DFT results

* lead tin selenide Pb2SnSe3 (P-3m1, No. 164), (11-20) facet, d_slab = 6.4 Å: MACE-MPA-0 (machine-learned potential) surface energy 0.39 J/m2
* Ga3AlN4 (Cm), (010) surface, 6.3 Å film: LDA (remark: doubtful: it includes the strain energy of another functional's geometry) surface energy 2.13 J/m2
* (100)-oriented HPbOBr surface (Pnma, No. 62), d_slab = 10.9 Å: PET-OMat-S (machine-learned potential) surface energy 0.24 J/m2
* (111)-oriented alpha-Fe surface, d_slab = 9.8 Å: LDA (remark: doubtful: it includes the strain energy of another functional's geometry) surface energy 3.67 J/m2; vs observed: Fe (δ, Im-3m): mean surface energy 2.22 J/m² (high temperature, near melting point)
* (11-20)-oriented intermetallic AuAg surface (R-3m, No. 166), d_slab = 5.9 Å: EAM (force field) surface energy 1.12 J/m2
* niobium oxide Nb2O5 (Pmmn, No. 59), (010) facet, d_slab = 19.3 Å: MACE-MPA-0 (machine-learned potential) surface energy 0.69 J/m2
* (010)-oriented SiC surface (Cm, No. 8), d_slab = 4.2 Å: PBE surface energy 1.40 J/m2; vs observed: SiC (phase not stated): mean surface energy 2.8 J/m² (ceramic)
* (110)-oriented fcc Cu surface, d_slab = 3.8 Å: LDA (remark: doubtful: it includes the strain energy of another functional's geometry) surface energy 2.13 J/m2; vs observed: Cu (Fm-3m): mean surface energy 1.78 J/m²
* (111)-oriented L12 AuCu3 surface, d_slab = 6.5 Å: PET-MAD-S 1.6 (machine-learned potential) surface energy 1.35 J/m2
* (11-20)-oriented GaAlB2N4 surface (P3m1, No. 156), d_slab = 5.7 Å: PBEsol surface energy 0.59 J/m2
* (10-10)-oriented wurtzite InSb surface, d_slab = 4.0 Å: r²SCAN surface energy 0.35 J/m2
* platinum germanide PtGe2 (Pnnm, No. 58), (100) facet, d_slab = 11.6 Å: PBEsol surface energy 1.71 J/m2
* Rh (Fm-3m), (111) surface, 8.9 Å film: MEAM (force field) surface energy 2.60 J/m2
* Zr3Te2S (R32), (10-10) surface, 7.4 Å film: PBE surface energy 1.00 J/m2
* natroxalate (NaCO2), (001) facet, d_slab = 15.6 Å: r²SCAN surface energy 1.90 J/m2
* TaIrSi2 (Pmn21), (100) surface, 10.3 Å film: PBE surface energy 1.29 J/m2
* zirconium niobium nitride Zr2NbN3 (P-3m1, No. 164), (10-10) facet, d_slab = 5.5 Å: PBEsol surface energy 2.64 J/m2
* iridium platinum silicide IrPtSi2 (P21/m, No. 11), (010) facet, d_slab = 8.9 Å: PBE surface energy 1.88 J/m2
* (010)-oriented intermetallic TaW surface (Cmmm, No. 65), d_slab = 13.9 Å: PBE surface energy 2.73 J/m2
* MgSiO3 (R3c), (11-20) surface, 7.3 Å film: PET-OMat-S (machine-learned potential) surface energy 0.87 J/m2
* (010)-oriented ordered Ga0.2Al0.8As surface (Imm2, No. 44), d_slab = 10.1 Å: PBEsol surface energy 0.81 J/m2
* GaAlN2 (Cm), (010) surface, 4.8 Å film: PBE surface energy 2.02 J/m2
* (010)-oriented SnGeSb2Se2Te3 surface (Cm, No. 8), d_slab = 11.8 Å: rev-vdW-DF2 (remark: doubtful: it includes the strain energy of another functional's geometry) surface energy 0.28 J/m2
* WCu (P4/nmm), (100) surface, 9.5 Å film: PET-OMat-S (machine-learned potential) surface energy 2.38 J/m2